Computed values

amorphous InGaZnO4 of low density (4.75 g/cm³), O atom (bonded to 2 In and 1 Ga at 1.82 to 2.22 Å), defect-free, quenched sample 4 / HSE06 on r²SCAN geometries (remark: such values missed their lab check; a learned potential made the glass; the sign means little, as η is near 1) / ¹⁷O C_Q 3.52 MHz